Compound & Space group & Case & Method & Remark & Result & measured \\
\hline
Co₃Ga₄Mn & P4/mmm, No. 123 & +1% uniaxial strain along [001] & PET-OMat-S (machine-learned potential) & doubtful: it relaxed to a cell whose proportions differ from the given one's by over 8%; without LO-TO splitting & highest optical phonon frequency at Γ 246 cm-1 & - \\
Fe₃Al (triiron aluminide) & Fm3̄m, No. 225 & +2% biaxial strain in the (001) plane, other dimensions held & HSE06 & - & magnetic moment 2.11 Bohr magnetons per atom & unstrained Fe3Al (Fm-3m): saturation moment per atom 1.3 μB \\
S₆Se₂Sn₃Zr & C2/m, No. 12 & - & GW (G0W0@r2SCAN) & - & computed smallest direct gap 1.269 eV & - \\
Ni₂P₂Zr & I4/mmm, No. 139 & +1% biaxial strain in the (100) plane & CHGNet 0.3.0 (machine-learned potential) & - & volume per atom 13.3 Å³ per atom & - \\
Ti2NiAu & P4mm & - & HSE06 & without LO-TO splitting & highest optical phonon frequency at Γ 314 cm-1 & - \\
CdO₃SnZn & P3̄m1, No. 164 & - & HISS & - & elastic modulus C33 262.9 GPa; elastic modulus C44 40.90 GPa; ν_VRH 0.399; polycrystalline longitudinal sound velocity 5.029 km/s; isotropic aggregate VS 2.063 km/s; Debye temperature from elastic constants 298.0 K & - \\
Ru₂Ta & I4/mmm, No. 139 & - & r2SCAN & - & mass density 14.06 g cm⁻³; average nearest-neighbor distance 2.640 angstrom; unit-cell parameter a 2.759 angstrom; unit cell dimension c 11.88 angstrom; average distance from the Ta site to its 12 nearest neighbors 2.844 angstrom & - \\
Ca₂MnNi₂ & C2/m, No. 12 & - & HSE06 & - & heat of formation -0.08 eV/atom & - \\
AcNaPb₂Se₄ & I4/mmm, No. 139 & - & SevenNet-l3i5 (machine-learned potential) & - & volume per atom 30.1 Å³ per atom & - \\
In2Ga2PSb3 & Cm & at 3 GPa & PET-MAD-S 1.6 (machine-learned potential) & without LO-TO splitting & highest optical phonon frequency at Γ 352 cm-1 & - \\
CaGeZn₃ & P4mm, No. 99 & - & PBEsol & - & heat of formation -0.31 eV/atom & - \\
HfIn₃Nb₂Ti₆ & Cmmm, No. 65 & +1.2% biaxial strain in the (001) plane & PET-OMat-S (machine-learned potential) & - & softest optical mode frequency at q = 0 (negative if unstable) 43.19 cm-1 & - \\